First-principles data

Crystal & Symmetry & Case & Method & Remark & Result \\
\hline
orthorhombic GeNi (110) surface & - & 7.2 Å thin film & r²SCAN & - & work function 4.5 eV \\
MoNbTe8V2 & #25 & - & HSE & doubtful: the cells may be in different spin or electronic states, so their differences needn't come from the stated change & density of states within about 0.4 eV of the Fermi level 0.251 states/eV per atom; spin polarisation near the Fermi level 0.27 %; largest spin moment on one atom 1.752 μB \\
Cl11N3P4 & #146 & O_N, 1 in every 6 substituted & HSE & doubtful: it relaxed to a cell whose proportions differ from the given one's by over 8% & substitution energy -0.9 eV \\
1T-VSe2 & P-3m1 & Mo substituting for V, 1 in 9 & rVV10 & doubtful: the average over energy may be far from the value at the Fermi level itself, and can even change the other way & density of states within about 0.4 eV of the Fermi level 0.613 states/eV per atom \\